Computed values

When the (210) surface of cubic perovskite KMnF3 in Pm-3m (ending in half a plane of KF over MnF2, from the bulk band edges) is calculated with DFT-HSE06, the electron affinity is 0.26 eV. When the (01-1) surface of Ba3Te4O11 in P-1 (ending in O over O, half a plane of O, Te and Te, from the bulk band edges) is calculated with DFT-HSE06, the electron affinity is 2.09 eV.